Simulation summary

Task: estimate the DFT-PBEsol result for Hf2RuCu (No. 225).
Answer: lowest ω_opt(Γ) (< 0 if imaginary) 118.8 1/cm

Task: estimate the SCAN+rVV10 result for BeAg2SiSe4 (I-4).
Answer: formation energy per atom -0.44 eV per atom

Q: What does r2SCAN+D4 give for T′-lanthanum cuprate (No. 139) (+1% biaxial strain in the (110) plane)?
A: The near-Fermi-level density of states (DOS, window half-width ≈ 0.2 eV) is 0.107 states/eV per atom, the ΔE vs. the undeformed cell is 2.584 meV atom⁻¹ and the mean in-plane stress (negative in compression) is 2.862 GPa.

Task: estimate the DFT-r2SCAN result for V5Sn (No. 65).
Answer: formation energy per atom -0.06 eV per atom

Q: What does DD-PBE0 give for Y2CN2O2 (No. 164)?
A: The theoretical minimum direct energy gap is 6.049 eV.

Q: What does DFT-PBEsol give for Cs2Rb2Au2HCl (P2/m)?
A: The compression modulus is 11 GPa.

Task: estimate the DFT-PBEsol result for GaMg2Ge (No. 160).
Answer: near-Fermi-level density of states (DOS, window half-width ≈ 0.2 eV) 0.385 states/eV per atom, Fermi velocity averaged over the Fermi surface 8.025 10⁵ m/s, isotropic shear modulus μ (Hill approximation) 9.81 GPa, aggregate Young's modulus Y (VRH) 27.50 GPa, C11 69.15 GPa and C12 40.56 GPa

Q: What does rSCAN give for TaRu2Al3 (No. 99)?
A: The near-Fermi-level density of states (DOS, window half-width ≈ 0.2 eV) is 0.330 states/eV per atom.

Task: estimate the DFT-r2SCAN result for Mg2CdZn2O5 (No. 44) (remark: doubtful).
Answer: orientationally averaged effective hole mass (harmonic average) 1.024 mₑ

Task: estimate the DFT-r2SCAN result for CdPbTeO6 (No. 149).
Answer: lowest ω_opt(Γ) (< 0 if imaginary) 69.53 1/cm

Q: What does DFT-HSE06 give for Cs2KRbAu4Se4 (No. 44) (+2% uniaxial strain along [100])?
A: The theoretical band-gap energy is 2.62 eV.

Q: What does BEEF-vdW give for Sn2SiGeSe8 (No. 2)?
A: The mixing energy relative to SnGeSe4 and SnSiSe4 in the C2/m structure is -0.573 meV atom⁻¹.